Crystal; Symmetry; System; experimental value; Theory; Remark; E_form [eV atom⁻¹]
ordered In₀.₂₅Ga₀.₇₅Sb; P4̄3m; -; -; DFT (PBEsol); doubtful: it includes the strain energy of another functional's geometry; -0.09
H3 In1 O3; P6₃/m; -; H3 In1 O3 (Im-3): formation enthalpy = -895 kJ/mol (298 K); DFT (r2SCAN); doubtful: it includes the strain energy of another functional's geometry; -1.25
Sb2SeTe2; Pm; sheet, 1 layer; -; DFT-LDA; doubtful: it includes the strain energy of another functional's geometry; -0.11
Au1 Cu3 Sn4; C2/m; -; -; DFT (r2SCAN); -; -0.03
ordered GaTe₀.₅Se₀.₅; R3m; freestanding sheet, 1 layer; -; optB88-vdW; doubtful: it includes the strain energy of another functional's geometry; -0.38
ordered Hf₀.₅Ti₀.₅GeSi; F222; -; -; DFT (PBE); doubtful: it includes the strain energy of another functional's geometry; -0.43
C1 Ge1 Si8 Sn2; Cm; -; -; PET-OMat-S (machine-learned potential); -; 0.32
WMoS2Te2; Cm; -; -; DFT (r2SCAN); doubtful: it includes the strain energy of another functional's geometry; -0.53
In1 Lu1 Pt1; P6̄2m; -; -; PET-OMAD-S (machine-learned potential); -; -0.96
Ga1 In2 Sb3; Imm2; -; -; DFT (r2SCAN); -; -0.23
As1 Cd1 Ge1 P1; R3m; -; -; DFT (r2SCAN); -; 0.04
C3 In6 S2 Te1; Cm; -; -; r²SCAN+D3(BJ); doubtful: it includes the strain energy of another functional's geometry; 0.18